Computed values

r2SCAN run on As2SeSnZn2 (I-4m2), temperature: 300 finished: lattice thermal conductivity in its best direction at 300 K by the Boltzmann equation in r2SCAN = 15.19 W/(m K), mean lattice thermal conductivity with one isotope of each element at 300 K by the Boltzmann equation in r2SCAN = 13.90 W/(m K), share of the heat-carrying phonons' scattering that is by four-phonon collisions at 300 K by the Boltzmann equation in r2SCAN = 11.6 %, free path beyond which half of the heat is carried at 300 K by the Boltzmann equation in r2SCAN = 163.0 nm, lattice thermal conductivity along a at 300 K by the Boltzmann equation in r2SCAN = 15.19 W/(m K), lattice thermal conductivity along b at 300 K by the Boltzmann equation in r2SCAN = 15.19 W/(m K)
r2SCAN run on O6Sc2W (P4_2/mnm) finished: lattice thermal conductivity in its best direction at 300 K by the Boltzmann equation in r2SCAN = 10.43 W/(m K), rise in the lattice thermal conductivity in r2SCAN at 300 K with one isotope of each element = 0.4 %
r²SCAN+rVV10 run on Be3TeSe2 (Imm2), temperature: 300 finished: lattice thermal conductivity in its best direction at 300 K by the Boltzmann equation in r2SCAN = 58.50 W/(m K), mean lattice thermal conductivity with one isotope of each element at 300 K by the Boltzmann equation in r2SCAN = 80.08 W/(m K), share of the heat-carrying phonons' scattering that is by four-phonon collisions at 300 K by the Boltzmann equation in r2SCAN = 6.1 %, free path beyond which half of the heat is carried at 300 K by the Boltzmann equation in r2SCAN = 136.6 nm, lattice thermal conductivity along a at 300 K by the Boltzmann equation in r2SCAN = 58.50 W/(m K), lattice thermal conductivity along b at 300 K by the Boltzmann equation in r2SCAN = 40.25 W/(m K)
r2SCAN run on cubic Lu2O3, temperature: 300 finished: lattice thermal conductivity in its best direction at 300 K by the Boltzmann equation in r2SCAN = 13.80 W/(m K), mean lattice thermal conductivity with one isotope of each element at 300 K by the Boltzmann equation in r2SCAN = 13.87 W/(m K), share of the heat-carrying phonons' scattering that is by four-phonon collisions at 300 K by the Boltzmann equation in r2SCAN = 2.4 %, free path beyond which half of the heat is carried at 300 K by the Boltzmann equation in r2SCAN = 158.9 nm, lattice thermal conductivity along a at 300 K by the Boltzmann equation in r2SCAN = 13.80 W/(m K), lattice thermal conductivity along b at 300 K by the Boltzmann equation in r2SCAN = 13.80 W/(m K) [measured: thermal conductivity 12.6 W/(m K) (single crystal, undoped)]
r²SCAN+rVV10 run on Ag3AuGa2In2Te8 (P-4) finished: lattice thermal conductivity in its best direction at 300 K by the Boltzmann equation in r2SCAN = 0.59 W/(m K)
r²SCAN+rVV10 run on BeCFSc (R-3m), temperature: 300 finished: lattice thermal conductivity in its best direction at 300 K by the Boltzmann equation in r2SCAN = 26.63 W/(m K), mean lattice thermal conductivity with one isotope of each element at 300 K by the Boltzmann equation in r2SCAN = 19.14 W/(m K), share of the heat-carrying phonons' scattering that is by four-phonon collisions at 300 K by the Boltzmann equation in r2SCAN = 5.8 %, free path beyond which half of the heat is carried at 300 K by the Boltzmann equation in r2SCAN = 36.4 nm, lattice thermal conductivity along a at 300 K by the Boltzmann equation in r2SCAN = 26.63 W/(m K), lattice thermal conductivity along b at 300 K by the Boltzmann equation in r2SCAN = 26.63 W/(m K)
r2SCAN run on AlGe3Ir3 (P4_12_12), temperature: 300 finished: lattice thermal conductivity in its best direction at 300 K by the Boltzmann equation in r2SCAN = 2.89 W/(m K), mean lattice thermal conductivity with one isotope of each element at 300 K by the Boltzmann equation in r2SCAN = 2.77 W/(m K), share of the heat-carrying phonons' scattering that is by four-phonon collisions at 300 K by the Boltzmann equation in r2SCAN = 5.1 %, free path beyond which half of the heat is carried at 300 K by the Boltzmann equation in r2SCAN = 41.2 nm, lattice thermal conductivity along a at 300 K by the Boltzmann equation in r2SCAN = 2.89 W/(m K), lattice thermal conductivity along b at 300 K by the Boltzmann equation in r2SCAN = 2.89 W/(m K)
r2SCAN run on BaGa3LaO7 (Cmm2) finished: lattice thermal conductivity in its best direction at 300 K by the Boltzmann equation in r2SCAN = 1.97 W/(m K)
r²SCAN+rVV10 run on CdGaInP4Sn (I-4), temperature: 300 finished: lattice thermal conductivity in its best direction at 300 K by the Boltzmann equation in r2SCAN = 24.78 W/(m K), mean lattice thermal conductivity with one isotope of each element at 300 K by the Boltzmann equation in r2SCAN = 25.52 W/(m K), share of the heat-carrying phonons' scattering that is by four-phonon collisions at 300 K by the Boltzmann equation in r2SCAN = 15.9 %, lattice thermal conductivity along a at 300 K by the Boltzmann equation in r2SCAN = 24.78 W/(m K), lattice thermal conductivity along b at 300 K by the Boltzmann equation in r2SCAN = 24.78 W/(m K), lattice thermal conductivity along c at 300 K by the Boltzmann equation in r2SCAN = 22.90 W/(m K)
r2SCAN run on MoBO3 (R-3c), temperature: 300, grain: 1000 (remark: without scattering by spins) finished: lattice thermal conductivity in its best direction at 300 K by the Boltzmann equation in r2SCAN = 34.16 W/(m K), mean lattice thermal conductivity with one isotope of each element at 300 K by the Boltzmann equation in r2SCAN = 35.39 W/(m K), lattice thermal conductivity along a at 300 K by the Boltzmann equation in r2SCAN = 34.16 W/(m K), lattice thermal conductivity along b at 300 K by the Boltzmann equation in r2SCAN = 34.16 W/(m K), lattice thermal conductivity along c at 300 K by the Boltzmann equation in r2SCAN = 30.60 W/(m K)
r2SCAN run on Be15O16Zn (P3m1), temperature: 300 finished: lattice thermal conductivity in its best direction at 300 K by the Boltzmann equation in r2SCAN = 64.89 W/(m K), mean lattice thermal conductivity with one isotope of each element at 300 K by the Boltzmann equation in r2SCAN = 62.40 W/(m K), share of the heat-carrying phonons' scattering that is by four-phonon collisions at 300 K by the Boltzmann equation in r2SCAN = 3.4 %, free path beyond which half of the heat is carried at 300 K by the Boltzmann equation in r2SCAN = 57.0 nm, lattice thermal conductivity along a at 300 K by the Boltzmann equation in r2SCAN = 64.89 W/(m K), lattice thermal conductivity along b at 300 K by the Boltzmann equation in r2SCAN = 64.89 W/(m K)
r²SCAN+rVV10 run on ordered In0.5Ga0.5As (I-42d) finished: lattice thermal conductivity in its best direction at 300 K by the Boltzmann equation in r2SCAN = 17.28 W/(m K)
r²SCAN+rVV10 run on Rb3Ag2GaS4 (P21/c), temperature: 300 finished: lattice thermal conductivity in its best direction at 300 K by the Boltzmann equation in r2SCAN = 0.45 W/(m K), mean lattice thermal conductivity with one isotope of each element at 300 K by the Boltzmann equation in r2SCAN = 0.41 W/(m K), share of the heat-carrying phonons' scattering that is by four-phonon collisions at 300 K by the Boltzmann equation in r2SCAN = 17.2 %, free path beyond which half of the heat is carried at 300 K by the Boltzmann equation in r2SCAN = 10.9 nm, lattice thermal conductivity along a at 300 K by the Boltzmann equation in r2SCAN = 0.41 W/(m K), lattice thermal conductivity along b at 300 K by the Boltzmann equation in r2SCAN = 0.45 W/(m K)
r2SCAN run on Ba2HgTe3 (Pnma), temperature: 300 finished: lattice thermal conductivity in its best direction at 300 K by the Boltzmann equation in r2SCAN = 0.74 W/(m K), mean lattice thermal conductivity with one isotope of each element at 300 K by the Boltzmann equation in r2SCAN = 0.58 W/(m K), share of the heat-carrying phonons' scattering that is by four-phonon collisions at 300 K by the Boltzmann equation in r2SCAN = 10.1 %, free path beyond which half of the heat is carried at 300 K by the Boltzmann equation in r2SCAN = 14.7 nm, lattice thermal conductivity along a at 300 K by the Boltzmann equation in r2SCAN = 0.54 W/(m K), lattice thermal conductivity along b at 300 K by the Boltzmann equation in r2SCAN = 0.74 W/(m K)
r2SCAN run on NaO8Rb2TlZn6 (P2_1), temperature: 300 finished: lattice thermal conductivity in its best direction at 300 K by the Boltzmann equation in r2SCAN = 1.52 W/(m K), mean lattice thermal conductivity with one isotope of each element at 300 K by the Boltzmann equation in r2SCAN = 1.22 W/(m K), share of the heat-carrying phonons' scattering that is by four-phonon collisions at 300 K by the Boltzmann equation in r2SCAN = 9.4 %, free path beyond which half of the heat is carried at 300 K by the Boltzmann equation in r2SCAN = 14.1 nm, lattice thermal conductivity along a at 300 K by the Boltzmann equation in r2SCAN = 0.96 W/(m K), lattice thermal conductivity along b at 300 K by the Boltzmann equation in r2SCAN = 1.20 W/(m K)
r2SCAN run on O6PtTeZn (P4_2nm), temperature: 300 finished: lattice thermal conductivity in its best direction at 300 K by the Boltzmann equation in r2SCAN = 19.81 W/(m K), mean lattice thermal conductivity with one isotope of each element at 300 K by the Boltzmann equation in r2SCAN = 17.91 W/(m K), share of the heat-carrying phonons' scattering that is by four-phonon collisions at 300 K by the Boltzmann equation in r2SCAN = 7.7 %, free path beyond which half of the heat is carried at 300 K by the Boltzmann equation in r2SCAN = 66.0 nm, lattice thermal conductivity along a at 300 K by the Boltzmann equation in r2SCAN = 16.32 W/(m K), lattice thermal conductivity along b at 300 K by the Boltzmann equation in r2SCAN = 16.32 W/(m K)
r2SCAN run on Nb2VMoSe6 (P6322), temperature: 300 (remark: without scattering by spins) finished: lattice thermal conductivity in its best direction at 300 K by the Boltzmann equation in r2SCAN = 12.43 W/(m K), mean lattice thermal conductivity with one isotope of each element at 300 K by the Boltzmann equation in r2SCAN = 9.90 W/(m K), lattice thermal conductivity along a at 300 K by the Boltzmann equation in r2SCAN = 12.43 W/(m K), lattice thermal conductivity along b at 300 K by the Boltzmann equation in r2SCAN = 12.43 W/(m K), lattice thermal conductivity along c at 300 K by the Boltzmann equation in r2SCAN = 3.97 W/(m K)
r2SCAN run on wurtzite CSi finished: lattice thermal conductivity in its best direction at 300 K by the Boltzmann equation in r2SCAN = 501.83 W/(m K)
r²SCAN+rVV10 run on BaSn19Sr3Zn4 (R3m), temperature: 300 finished: lattice thermal conductivity in its best direction at 300 K by the Boltzmann equation in r2SCAN = 0.35 W/(m K), mean lattice thermal conductivity with one isotope of each element at 300 K by the Boltzmann equation in r2SCAN = 0.34 W/(m K), share of the heat-carrying phonons' scattering that is by four-phonon collisions at 300 K by the Boltzmann equation in r2SCAN = 31.0 %, free path beyond which half of the heat is carried at 300 K by the Boltzmann equation in r2SCAN = 4.4 nm, lattice thermal conductivity along a at 300 K by the Boltzmann equation in r2SCAN = 0.33 W/(m K), lattice thermal conductivity along b at 300 K by the Boltzmann equation in r2SCAN = 0.33 W/(m K)
r2SCAN run on BiCs3SrTe3Zr (P2_1) finished: lattice thermal conductivity in its best direction at 300 K by the Boltzmann equation in r2SCAN = 0.29 W/(m K)
r²SCAN+D4 run on 2H-MoS2 (P63/mmc), temperature: 300 finished: lattice thermal conductivity in its best direction at 300 K by the Boltzmann equation in r2SCAN = 98.01 W/(m K), mean lattice thermal conductivity with one isotope of each element at 300 K by the Boltzmann equation in r2SCAN = 79.78 W/(m K), share of the heat-carrying phonons' scattering that is by four-phonon collisions at 300 K by the Boltzmann equation in r2SCAN = 2.8 %, free path beyond which half of the heat is carried at 300 K by the Boltzmann equation in r2SCAN = 156.2 nm, lattice thermal conductivity along a at 300 K by the Boltzmann equation in r2SCAN = 98.01 W/(m K), lattice thermal conductivity along b at 300 K by the Boltzmann equation in r2SCAN = 98.01 W/(m K) [measured: thermal conductivity 52 W/(m K) (in the basal plane, 298 K, few-layer, laser-power-dependent Raman)]
r2SCAN run on half-Heusler GaPtTa, temperature: 300 finished: lattice thermal conductivity in its best direction at 300 K by the Boltzmann equation in r2SCAN = 30.41 W/(m K), mean lattice thermal conductivity with one isotope of each element at 300 K by the Boltzmann equation in r2SCAN = 30.89 W/(m K), share of the heat-carrying phonons' scattering that is by four-phonon collisions at 300 K by the Boltzmann equation in r2SCAN = 4.7 %, free path beyond which half of the heat is carried at 300 K by the Boltzmann equation in r2SCAN = 86.6 nm, lattice thermal conductivity along a at 300 K by the Boltzmann equation in r2SCAN = 30.41 W/(m K), lattice thermal conductivity along b at 300 K by the Boltzmann equation in r2SCAN = 30.41 W/(m K)
r2SCAN run on In4S3 (Cmc2_1), temperature: 300 finished: lattice thermal conductivity in its best direction at 300 K by the Boltzmann equation in r2SCAN = 1.10 W/(m K), mean lattice thermal conductivity with one isotope of each element at 300 K by the Boltzmann equation in r2SCAN = 0.68 W/(m K), share of the heat-carrying phonons' scattering that is by four-phonon collisions at 300 K by the Boltzmann equation in r2SCAN = 23.9 %, free path beyond which half of the heat is carried at 300 K by the Boltzmann equation in r2SCAN = 8.1 nm, lattice thermal conductivity along a at 300 K by the Boltzmann equation in r2SCAN = 1.10 W/(m K), lattice thermal conductivity along b at 300 K by the Boltzmann equation in r2SCAN = 0.48 W/(m K)
r²SCAN+rVV10 run on ordered In0.25Al0.75As (Pmn2_1) finished: lattice thermal conductivity in its best direction at 300 K by the Boltzmann equation in r2SCAN = 25.51 W/(m K)